How well do first-principles methods describe talmessite (Ca2MgH4As2O10)?

### Density
| source | value | notes |
|---|---|---|
| expt. | 3.57 g/cm³ | talmessite, measured specific gravity |
| GGA-PBEsol | 3.507 g/cm³ | calculated |